DFT results

cubic Be3 Se4 Zn1 (space group P-43m), antisite selenium on the zinc sublattice / HSE (remark: further charges may be stable) / transition level above valence band (+2/+1): 0.40 eV / transition level below conduction band (+2/+1): 3.16 eV / transition level above valence band (+1/0): 0.96 eV / transition level below conduction band (+1/0): 2.60 eV / transition level above valence band (0/-2): 2.25 eV / transition level below conduction band (0/-2): 1.31 eV
YAG (yttrium aluminum garnet) (space group Ia-3d), nitrogen replacing oxygen / HSE / zero phonon line (electron capture at charge 0): 3.56 eV / relaxation energy (electron capture at charge 0): 1.24 eV / mean phonon energy (electron capture at charge 0): 68 meV / lower bound on the Huang Rhys factor (electron capture at charge 0): 18.3 / classical barrier to nonradiative capture (electron capture at charge 0): 1.07 eV / emission peak if radiative (electron capture at charge 0): 2.31 eV
α-La2W2O9, (010)-oriented surface, outermost layer W, subsurface 2 O / r²SCAN / surface energy: 0.86 J/m²
anti-Th3P4-type Y4Sb3, (100)-oriented surface, outermost layer 2 Y, subsurface 2 Sb / r2SCAN+rVV10 / work function: 3.14 eV